DFT results

An O atom (bonded to 2 In and 1 Ga; 2.74 Å from the defect) at interstitial H (charge -1; as H on metal; nearest metals Zn at 1.6 Å, In at 2.0 Å, Ga at 2.9 Å, Ga at 3.1 Å and In at 3.3 Å) in InGaZnO4 in a low-density amorphous state at 5.24 g/cm³ was studied in LAK on r²SCAN geometries (remark: such values missed their lab check; a learned potential made the glass; usually not the lowest form at this charge), where its ¹⁷O C_Q equals 4.72 MHz.